DFT results

Compound, Symmetry, System, Method, Remark, Result
RbRhS2, R-3m, -, r2SCAN, -, volume 21.1 Å³ per atom
CuWS2Se2, P-3m1, -, PET-OMat-S (machine-learned potential), doubtful: it includes the strain energy of another functional's geometry, formation energy -0.02 eV per atom
HfTiVN4, Cmc21, -, PBEsol, without LO-TO splitting, highest zone-center phonon 735 cm⁻¹
tetragonal BeCu2GeS4, I-4, "biaxial ε_∥ = -1%, (001) plane", PBEsol, -, calculated smallest direct gap 1.073 eV